Computed values

Within PBE, Ni₃SbSn₃ (space group Cm) (+1.5% biaxial strain in the (100) plane) is found to have a first-shell Sn bond distance (max.) of 3.034 Å and an εzz (z normal to the (100) plane) of -1.457 %.
ordered Si₀.₅Ge₀.₁₂₅Sn₀.₃₇₅ (space group Cm) (-3% biaxial strain in the (001) plane) was studied in r²SCAN, where its first-shell Sn bond distance (max.) equals 2.698 Å and its εzz (z normal to the (001) plane) equals 2.356 %.